{"compound": "AlGaZnO4", "space_group": "Imma, #74", "system": "neutral Al vacancy, aluminum chemical potential at its upper limit", "method": "DFT-r2SCAN", "formation energy [eV]": 12.90}